{"compound": "Hf3CoGa3", "space_group": "C2/m", "method": "r2SCAN", "atomic volume [A^3/atom]": 17.2}
{"compound": "LaAuOSe", "space_group": "P4bm", "method": "r²SCAN shifted to the HSE06 gap", "calculated absorption threshold measured from the band-gap energy [eV]": 0.06, "lowest photon energy with direct absorption coefficient α_dir ≥ 10 μm⁻¹ [eV]": 2.73, "coefficient of direct absorption for 589 nm light [per μm]": 1.0, "ideal solar cell efficiency for a 0.5 μm thick absorber with direct absorption only [%]": 19.7}
{"compound": "C14H8O2", "space_group": "P2_1/c", "method": "r²SCAN+rVV10", "energy above hull (E_hull) [meV atom⁻¹]": 253, "E_coh [eV atom⁻¹]": 5.58, "ρ_calc [g/cm^3]": 1.58}
{"compound": "Hf2FeCoIr2Al2", "space_group": "P-4m2", "method": "r2SCAN", "N(E_F) [per eV per atom]": 0.13}
{"compound": "LiInNpCl6", "space_group": "P-31c", "method": "r²SCAN+rVV10", "calculated VBM–CBM gap [eV]": 1.13}
{"compound": "zinc(II) nitrate (Zn(NO3)2)", "space_group": "R-3", "method": "r2SCAN", "11 component of the elastic stiffness tensor in Voigt notation [GPa]": 70.0, "12 component of the elastic stiffness tensor in Voigt notation [GPa]": 29.9, "13 component of the elastic stiffness tensor in Voigt notation [GPa]": 28.0, "33 component of the elastic stiffness tensor in Voigt notation [GPa]": 94.1, "44 component of the elastic stiffness tensor in Voigt notation [GPa]": 13.9, "14 component of the elastic stiffness tensor in Voigt notation [GPa]": -4.3}
{"compound": "Pd4InSb", "space_group": "Pnma", "method": "r2SCAN", "D(E_F) with spin-orbit interaction [per eV per atom]": 0.25}
{"compound": "Bi4As3Te", "space_group": "Pm", "method": "r²SCAN+rVV10", "D(E_F) with spin-orbit interaction [per eV per atom]": 0.35}
{"compound": "Ti3Fe3Ge2Si", "space_group": "P-62m", "method": "r2SCAN", "calculated VBM–CBM gap [eV]": 0.00}
{"compound": "LuZn3As3", "space_group": "P63/mmc", "method": "r²SCAN shifted to the HSE06 gap", "calculated absorption threshold measured from the band-gap energy [eV]": 1.12, "lowest photon energy with direct absorption coefficient α_dir ≥ 10 μm⁻¹ [eV]": 2.33, "coefficient of direct absorption for 589 nm light [per μm]": 5.0, "ideal solar cell efficiency for a 0.5 μm thick absorber with direct absorption only [%]": 7.8}
{"compound": "C8H8Br2", "space_group": "P2_1/c", "method": "r²SCAN+rVV10", "average Bader volume of C [Å3]": 10.3, "average Bader volume of H [Å3]": 6.2, "average Bader volume of Br [Å3]": 34.2}
{"compound": "Ca2In3Ga2", "space_group": "C2/m", "method": "r2SCAN", "size of the Ga NMR quadrupolar coupling C_Q [MHz]": 15.2, "highest Ga NQR frequency [MHz]": 7.74}
{"compound": "LiRaLaTeO6", "space_group": "F-43m", "method": "r2SCAN", "energy separation between the two highest valence bands [eV]": 0.00}
{"compound": "CaPd2In", "space_group": "Fm-3m", "method": "r2SCAN", "formation energy per atom [eV atom⁻¹]": -0.69}
{"compound": "La2MgIrO6", "space_group": "R-3", "method": "r2SCAN", "average Bader volume of La [Å3]": 17.6, "average Bader volume of Mg [Å3]": 4.3, "average Bader volume of Ir [Å3]": 11.7, "average Bader volume of O [Å3]": 12.0}
{"compound": "AuSiTe", "space_group": "C2/m", "method": "r²SCAN+rVV10", "CIELAB lightness L*": 73, "redness (a*)": 3, "CIELAB b* (+ yellow, − blue)": -3, "chroma in the CIE L*a*b* colour space": 4}